{"formula": "bilayer of H-MoSeTe (Te-Mo-Se from the bottom) on H-MoSeTe (Se-Mo-Te from the bottom) midway between AbA BaB and AbA CbC stacking", "case": "stacking order: bottom → top, anions: uppercase", "xc": "HSE06-D3(BJ) on r2SCAN+rVV10 geometries", "remark": "not checked against measurements; sensitive to the layer spacing, which this method didn't relax", "total energy referenced to the AbA BaB-stacked structure [meV per unit cell]": 73.58}
{"formula": "elementary step CHCN* → CH* + CN* on CoSi2(110) with mixed Co/Si termination", "xc": "rev-vdW-DF2", "remark": "this method missed its lab check; the barrier may be too low, as DFT didn't follow the whole path", "intrinsic activation energy of the surface step, from the adsorbed reactant [eV]": 1.22}
{"formula": "MgSiO3 in the amorphous state", "case": "one He atom, at one cell's bottleneck, in a ring of 3 Mg, 3 Si and 6 O atoms, centred 1.73 Å from the nearest atom of the undisturbed glass, closest contact He to Mg 1.93 Å", "xc": "r2SCAN+rVV10", "remark": "a learned potential made the glass", "diffusion jump length λ [Å]": 4.4, "maximum net displacement of a glass atom in the jump over the barrier [Å]": 0.3, "diffusion barrier of that individual hop from its less stable site, with coarser settings [eV]": 0.38, "ΔE‡ for that one hop from the deeper to the shallower site (coarser settings) [eV]": 1.13}
{"formula": "HfO2 on InGa3Zn2O8 (both amorphous)", "case": "O atom (bonded to 1 H at 1.00 Å, 1 Ga at 1.81 Å and 1 In at 2.16 Å; bonded to the added H; 3.6 Å into the amorphous InGa3Zn2O8 from the interface) at N on O's site with added H (charge 0; 4.9 Å into the amorphous InGa3Zn2O8 from the interface) in a stack", "xc": "HSE06", "remark": "one small model of the interface; includes a wider rearrangement of the stack", "ground-state intrinsic atomic orbital charge q_IAO of O [e]": -0.78}
{"formula": "the reaction ScI2* + H* → ScI* + HI* on Sc/Si-terminated ScSi(010) (axes c < a < b)", "xc": "RPBE//rev-vdW-DF2", "remark": "this method puts whole depositions too far uphill", "Δ_rE for separately adsorbed species [eV]": 3.05}
{"formula": "non-crystalline Ga-Zn oxide of metal composition Ga:Zn = 1:5", "case": "O atom (bonded to 1 Ga and 3 Zn; 2.77 Å from the defect) at an O vacancy holding two H (charge +2; as one H on metal and a hydroxyl; the missing O was bonded to 2 Ga and 1 Zn; nearest metals Ga at 1.7 Å, Zn at 2.0 Å, Ga at 2.9 Å, Zn at 3.0 Å and Ga at 3.3 Å)", "xc": "LAK on r2SCAN geometries", "remark": "such values missed their lab check; a learned potential made the glass; the sign means little, as η is near 1", "C_Q(¹⁷O) [MHz]": -2.00}
{"formula": "non-crystalline In-Zn oxide of metal composition In:Zn = 1:5", "case": "Zn atom (bonded to 4 O; 3.37 Å from the defect) at an O vacancy holding one H (charge -1; as H on metal; the missing O was bonded to 2 In and 2 Zn; nearest metals Zn at 1.8 Å, Zn at 2.0 Å, In at 2.3 Å, In at 2.7 Å and Zn at 3.4 Å)", "xc": "r2SCAN", "remark": "not checked against measurements; a learned potential made the glass; it may ionize in a larger cell; metals trap two of the electrons, and in HSE06 such forms are almost never as stable as charge +1; without the cell's charged background, about 0.2 eV higher per unit of positive charge; with the core hole its sign may differ", "initial-state Zn 1s core-level binding energy shift relative to the Zn average in the defect-free film [eV]": 0.01, "defect-induced initial-state shift in the Zn 1s binding energy of the same atom [eV]": 0.04}
{"formula": "zinc-blende gallium monoarsenide", "sg": "F-43m", "case": "hydrogen interstitial next to oxygen incorporated on the arsenic sublattice, N↑ − N↓ equivalent to 1 μB at q = +1 and 0 μB at q = 0, higher-lying local minimum at q = 0", "xc": "DD-r2SCAN + one-dimensional multiphonon theory with HSE06 coupling", "remark": "one charge is never the lowest (negative U); it has rearranged away from the named sites; one vibration describes it poorly; from an extrapolated curve; such values missed their lab check badly, and real capture can be far faster", "hole-capture cross section of the 0 charge state at room temperature, direct multiphonon process [cm²]": 1e-15}